DFT results

[r2SCAN] CdZn2Ge3As2P4 (space group Fdd2), (113) surface (remark: may be polar): surface energy γ = 0.83 J m⁻²